DFT results

At the transition-state theory on r²SCAN+rVV10 (no better than guessing on published processes) level, the initial uptake of (1-ethyl-1,4-cyclohexadiene)(ethylbenzene)ruthenium with no inhibitor on amorphous WO3 with 4.1 OH per nm² (a model of tungsten's native oxide) versus amorphous SiO2 with 4.1 OH per nm² (precursor at 10 Pa) (remark: this method missed its lab check on sticking probabilities; first steps on ideal surfaces, not a film's selectivity; one patch of a glass that a learned potential made; the limits are for a further step that takes 1 s or no time; the reference surface relaxed to a lower form; the slab has a lower form; this approach missed its lab check on selectivity; uptake on SiO2 is rough; uptake on oxidised W is rough) shows a lower limit of log10(uptake rate on oxidized W / uptake rate on SiO2) at 150 °C of -4.1, a lower limit of log10(uptake rate on oxidized W / uptake rate on SiO2) at 250 °C of -4.7, a lower limit of log10(uptake rate on oxidized W / uptake rate on SiO2) at 350 °C of -4.1, an upper limit of log10 of the uptake rate on oxidized W over that on SiO2 at 150 °C of 3.3, an upper limit of log10 of the uptake rate on oxidized W over that on SiO2 at 250 °C of 5.5 and an upper limit of log10 of the uptake rate on oxidized W over that on SiO2 at 350 °C of 6.0.